Compound & Symmetry & Case & Functional & Remark & Result \\
\hline
LiLa2AuO2Te2 & P-4m2, #115 & neutral antisite Au on the Te sublattice, 32 atoms per supercell & vdW-DF-cx & doubtful & net spin moment of the cell 0.326 μB; largest spin moment on one atom 0.027 μB \\
Hf2SnS3Se3 & P3m1 & Al incorporated on the Sn sublattice (Al_Sn), 1 of 4 replaced & HSE06+D3(BJ) & doubtful & net spin moment of the cell 0.500 μB; largest spin moment on one atom 0.049 μB \\
Sc2CrIr5B2 & P4/mbm & V substituting for Cr, 1 in 4 & N12 & doubtful & net spin moment of the cell 8.95 μB \\
ordered Ge0.4375Si0.5625 & Cm & neutral Si monovacancy (V_Si) (site 1 of 9), simulation box of 48 atoms & LDA & doubtful: the moment doesn't fit the electron count, so bands are partly filled on this k-mesh & net spin moment of the cell 0.500 μB; largest spin moment on one atom 0.269 μB \\
In2S3 & - & As incorporated on the S sublattice (As_S) (site 3 of 3) in a sheet, 1 of 12 replaced & LDA & - & net spin moment of the cell 1 μB; largest spin moment on one atom 0.830 μB \\
Mn2CuGe & P4/mmm & neutral Ge monovacancy (V_Ge), simulation box of 32 atoms & LDA & doubtful & net spin moment of the cell 44.91 μB \\
BaSc2O4 & I4_1/amd & Br incorporated on the O sublattice (Br_O), 1 of 16 replaced & r2SCAN & - & net spin moment of the cell 1 μB; largest spin moment on one atom 0.191 μB \\
SnGe7Se7Te & Pmm2 & neutral Se monovacancy (V_Se) (site 3 of 5), simulation box of 32 atoms & PBEsol & - & net spin moment of the cell 0.057 μB; largest spin moment on one atom 0.005 μB \\
Ga3AlP2As2 & Cmm2 & O substituting for P, 1 in 8 & PBEsol & - & net spin moment of the cell 0.926 μB; largest spin moment on one atom 0.125 μB \\
InGa2As3 & Pmm2 & Fe incorporated on the Ga sublattice (Fe_Ga) (site 1 of 3), 1 of 8 replaced & LDA & doubtful: the moment doesn't fit the electron count, so bands are partly filled on this k-mesh & net spin moment of the cell 4.102 μB; largest spin moment on one atom 2.981 μB \\
tetragonal GeS2 & I-42d & neutral H interstitial defect (H_i), simulation box of 30 atoms & optB88-vdW & - & net spin moment of the cell 0.999 μB; largest spin moment on one atom 0.158 μB \\
Gd7O12 & R-3 & N incorporated on the O sublattice (N_O) (3-fold site), 1 of 24 replaced & PBEsol & doubtful & net spin moment of the cell 91 μB; largest spin moment on one atom 6.798 μB \\